Formula & Space group & Theory & Mean electron effective mass [electron masses] \\
\hline
monoclinic ordered In$_{0.5}$Ga$_{0.5}$ScO$_{3}$ & Cm & PBE & 0.38 \\